Relaxed structures from a DFT study of a free-standing (001) film of 6 cation layers cut from polar orthorhombic (Pca21) HfO2; polar axis c, with 1 × (O replaced by 2 F) on each face per 26 Å² cell, faces named by its polarization as cut

They can include metastable forms, forms that only their symmetry keeps from distorting, and reference structures, such as a clean host or a free molecule. Many lattices were held, and may come from another functional. Learned potentials proposed many of the starting structures, and made any amorphous part.

A film (4 F, 12 Hf and 22 O atoms), relaxed in r2SCAN+rVV10:
38
Lattice="5.0147 0 0 0 5.2247 0 0 0 29.7" pbc="T T F"
F 2.686 3.017 6.997
F 0.221 2.079 7.378
O 0.001 4.733 7.475
Hf 3.955 3.385 8.376
Hf 0.99 0.68 8.663
O 2.518 4.631 9.364
O 2.478 1.993 9.47
O 4.995 2.103 9.875
O 5 4.725 10.05
Hf 1.46 3.359 10.823
Hf 3.55 0.786 10.859
O 2.91 2.472 11.927
O 2.111 5.06 11.886
O 4.621 0.729 12.611
O 0.419 3.321 12.593
Hf 3.975 2.429 13.673
Hf 1.065 5.032 13.655
O 2.484 1.098 14.543
O 2.546 3.709 14.558
O 0.045 1.198 15.081
O 4.993 3.812 15.062
Hf 3.566 5.1 15.949
Hf 1.466 2.486 15.967
O 2.96 1.606 17.002
O 2.057 4.244 16.993
O 4.57 5.013 17.725
O 0.451 2.426 17.754
Hf 3.997 1.519 18.782
Hf 1.07 4.164 18.777
O 2.604 2.879 19.554
O 2.479 0.24 19.726
O 0.046 0.285 20.156
O 0.041 2.896 20.276
Hf 3.541 4.15 20.955
Hf 1.486 1.615 21.233
O 2.37 3.14 22.106
F 2.98 0.503 22.156
F 0.377 1.145 22.703

A film (4 F, 12 Hf and 22 O atoms), relaxed in r2SCAN+rVV10:
38
Lattice="5.0147 0 0 0 5.2247 0 0 0 29.5" pbc="T T F"
F 4.705 1.566 7.004
F 2.229 1.992 7.019
O 0.039 4.281 7.388
Hf 3.709 3.049 8.065
Hf 0.959 0.588 8.318
O 2.513 4.467 9.013
O 2.356 1.825 9.422
O 4.898 2.171 9.484
O 0.111 4.876 9.928
Hf 1.415 3.335 10.6
Hf 3.579 0.752 10.699
O 2.256 4.913 11.713
O 2.819 2.38 11.786
O 0.316 3.432 12.328
O 4.766 0.859 12.364
Hf 1.095 5.042 13.436
Hf 3.98 2.452 13.466
O 2.511 1.096 14.343
O 2.554 3.712 14.37
O 0.003 3.836 14.84
O 0.059 1.216 14.874
Hf 3.585 5.109 15.748
Hf 1.479 2.493 15.768
O 2.963 1.606 16.807
O 2.085 4.243 16.801
O 0.452 2.449 17.547
O 4.6 5.035 17.518
Hf 4.012 1.528 18.583
Hf 1.086 4.174 18.577
O 2.617 2.886 19.358
O 2.496 0.248 19.527
O 0.061 0.294 19.956
O 0.056 2.906 20.075
Hf 3.557 4.158 20.757
Hf 1.502 1.625 21.033
O 2.392 3.144 21.91
F 2.986 0.506 21.961
F 0.379 1.168 22.496

A film (4 F, 12 Hf and 22 O atoms), relaxed in r2SCAN+rVV10:
38
Lattice="5.0147 0 0 0 5.2247 0 0 0 29.2" pbc="T T F"
F 4.707 1.584 6.993
F 2.232 2.015 7.007
O 0.045 4.301 7.379
Hf 3.713 3.07 8.052
Hf 0.965 0.609 8.307
O 2.519 4.486 9.006
O 2.363 1.844 9.412
O 4.902 2.195 9.471
O 0.122 4.903 9.917
Hf 1.416 3.353 10.592
Hf 3.585 0.771 10.689
O 2.284 4.911 11.712
O 2.791 2.375 11.791
O 4.794 0.913 12.338
O 0.293 3.485 12.302
Hf 1.102 5.082 13.418
Hf 3.978 2.486 13.452
O 2.519 1.112 14.345
O 2.546 3.725 14.389
O 0.019 3.883 14.809
O 0.045 1.271 14.853
Hf 3.602 5.123 15.746
Hf 1.462 2.527 15.78
O 2.785 1.47 16.861
O 2.272 4.124 16.895
O 4.788 0.01 17.407
O 0.28 2.699 17.486
Hf 3.994 1.614 18.508
Hf 1.149 4.258 18.606
O 2.443 2.708 19.281
O 2.679 0.191 19.727
O 0.203 0.542 19.785
O 0.047 3.127 20.194
Hf 1.601 1.778 20.892
Hf 3.868 4.543 21.147
O 2.523 3.31 21.819
F 0.33 0.381 22.191
F 2.869 0.8 22.207
